formula, space group, case, method, remark, result, lab value
tetragonal intermetallic BaRhIrSn2, No. 119, -, DFT-HSE06, doubtful: it includes the strain energy of another functional's geometry, formation energy per atom -0.62 eV per atom, -
NaPSe2, R-3m, -, PET-OMat-S (machine-learned potential), -, elastic stiffness constant C44 22.43 GPa; ν_VRH 0.239; polycrystalline longitudinal elastic wave velocity vl 4.363 km s⁻¹; polycrystalline shear wave velocity 2.555 km s⁻¹; Debye temperature ΘD from the average sound velocity 300.4 K, -
cubic tantalum iridium silicide TaIrSi, No. 216, (001) plane strained biaxially by -0.75%, DFT-PBEsol, -, "E_strain 1.764 meV atom⁻¹; average in-plane normal stress (+ tensile, − compressive) -2.150 GPa", -
tetragonal intermetallic Sc2RhAu, No. 123, -, DFT-PBEsol, -, density of states N(E) averaged over approximately EF ± 0.2 eV 0.713 states/eV per atom; mean carrier speed at the Fermi energy 4.692 10⁵ m/s; GH 39.55 GPa; polycrystalline Young's modulus (Hill) 108.0 GPa; elastic stiffness constant C11 169.5 GPa; elastic stiffness constant C12 113.8 GPa, -
orthorhombic yttrium vanadium oxide YVO4, No. 63, -, DFT-r2SCAN, -, formation energy per atom -3.24 eV per atom, -
trigonal BAl3P3As, No. 156, -, DFT-r2SCAN, -, conduction-band effective mass 0.20 mₑ, -
monoclinic PBiO5, No. 15, -, BLYP, -, conduction-band effective mass 1.11 mₑ, -
VPt3Zn2, P4/mmm, -, DFT-PBEsol, -, formation energy per atom -0.58 eV per atom, -
FePt2In, P4/mmm, -, r²SCAN+rVV10, not the ground state, total magnetic moment per atom 0.92 Bohr magnetons per atom, -
tetragonal lanthanum yttrium scandium antimonide LaY3Sc4Sb4, No. 107, -, DFT-PBEsol, -, density of states N(E) averaged over approximately EF ± 0.4 eV 0.956 states/eV per atom; GH 41.83 GPa; polycrystalline Young's modulus (Hill) 105.6 GPa; largest normal-mode wavenumber at the simulation cell's Brillouin-zone center 251.9 cm-1; YScSb–LaScSb mixing energy (P4/nmm endmembers as reference) 13.33 meV atom⁻¹; ν_VRH 0.262, -
trigonal ordered Hg0.5Mg0.5Se, No. 156, -, DFT-PBEsol, without LO-TO splitting, highest-frequency Γ mode without LO–TO splitting 289 cm-1, -
trigonal intermetallic Pt3Cd2, No. 164, -, DFT-HSE06, without LO-TO splitting, highest-frequency Γ mode without LO–TO splitting 185 cm-1, -
PdRh2Pt, I-4m2, -, DFT-r2SCAN, -, formation energy per atom 0.02 eV per atom, -
monoclinic ordered Sc0.5Ga0.25Al0.25N, No. 12, -, DFT-PBEsol, -, polycrystalline shear wave velocity 5.151 km s⁻¹; Debye temperature ΘD from the average sound velocity 790.4 K, -
trigonal PbRuTeO6, No. 149, -, DFT-r2SCAN, -, hole eff. mass (directional harmonic avg.) 1.355 mₑ; largest atomic spin magnetic moment 1.272 μ_B, -
orthorhombic tin zinc selenide SnZn4Se5, No. 44, (001) plane strained biaxially by +0.5%, PET-OMat-S (machine-learned potential), -, "E_strain 0.195 meV atom⁻¹; average in-plane normal stress (+ tensile, − compressive) 0.242 GPa", -
ilmenite-type ZnTiO3, No. 148, -, DFT (LDA), -, atomic volume 10.0 A^3/atom, -
cubic intermetallic Mo3Ni, No. 223, -, HISS, -, ν_VRH 0.322; polycrystalline longitudinal elastic wave velocity vl 6.599 km s⁻¹; polycrystalline shear wave velocity 3.380 km s⁻¹; Debye temperature ΘD from the average sound velocity 467.9 K, -
tetragonal Li7O2I3, No. 139, -, DFT-r2SCAN, -, conduction-band effective mass 0.88 mₑ, -
tetragonal ordered Ba0.5Ca0.5Sr2InO, No. 139, +3.38% shear deformation between [001] and [100], DFT-HSE06, -, calculated energy gap 0.00 eV, -
Li2LaBiSeS3, Pm, -, DFT (LDA), -, atomic volume 21.5 A^3/atom, -
kesterite-type Cu2ZnSnSe4, -, (001) plane strained biaxially by +2%, B3PW91, -, calculated direct band gap 0.920 eV, "unstrained Cu2ZnSnSe4 (kesterite, I-4): band gap 1.0 eV (approximate value)"
cubic titanium iridium phosphide TiIrP, No. 216, 2 GPa, DFT-r2SCAN, -, wavenumber of the lowest-lying optical phonon at the Brillouin zone centre (negative if imaginary) 258.9 cm-1, -
HfWTi2Si4, Pm, -, PET-OMat-S (machine-learned potential), -, B0 164 GPa, -